First-principles data

* SrInAlGe₂ in P3m1, no. 156, Sn on the Al site, 1 out of 9: rev-vdW-DF2 DOS within ~0.4 eV of EF 0.175 states/eV per atom
* PbTe2 in Pnnm, (001) surface, 7.1 Å film: rev-vdW-DF2 vacuum work function 4.49 eV
* HfPd₃Ga₂ in P3̄m1, no. 164, Cd on the Pd site (next to 7 Ga, 1 Hf and 6 Pd), 1 out of 18: r2SCAN+SOC DOS within ~0.4 eV of EF 0.427 states/eV per atom
* FrRb₂Br₃ in P3̄m1, no. 164, (101̄0)-oriented surface, t_film = 12.8 Å: DFT-HSE06 average nearest-neighbor distance ⟨dNN⟩ 3.356 Å, extent of the slab's atomic coordinates along the surface normal 11.44 Å, minimum atomic pair distance r_min 3.205 Å
* Ta₂Al in I4₁/amd, no. 141: EAM (force field) volume per atom 17.5 Å3/atom
* CaLaSi₂ in Cmcm, no. 63, (001)-oriented surface, t_film = 16.4 Å: optB86b-vdW vacuum work function 3.85 eV
* MgNi4Al8 in C2/m: HSEsol DOS within ~0.4 eV of EF 0.253 states/eV per atom
* LaO in I-43m, (110) surface, 10.5 Å film: HSEsol theoretical energy gap 0.00 eV [measured: bulk LaO (NaCl type, Fm-3m): band gap = 0 eV (metallic, no gap)]